Simulation summary

According to DFT-PBEsol, the (010) facet of WTaGe2Si2 (space group Amm2) (7.0 Å slab) has a density of states within about 0.2 eV of the Fermi energy of 0.676 states/eV per atom.
According to DFT (r2SCAN), the (001) facet of bcc Fe (7.1 Å slab) has a density of states within about 0.2 eV of the Fermi energy of 0.683 states/eV per atom, a spin polarization P close to the Fermi level of -52.13 % and a maximum spin magnetic moment on a single atom of 3.177 Bohr magnetons.
At the DFT-PBEsol level, the (001) surface of orthorhombic NiGe (space group Pnma) (8.6 Å film) shows a density of states within about 0.2 eV of the Fermi energy of 0.494 states/eV per atom.
At the r2SCAN+rVV10 level, the (101) surface of Ni2TlSe2 (space group I4/mmm) (11.0 Å film) shows a density of states within about 0.2 eV of the Fermi energy of 0.805 states/eV per atom.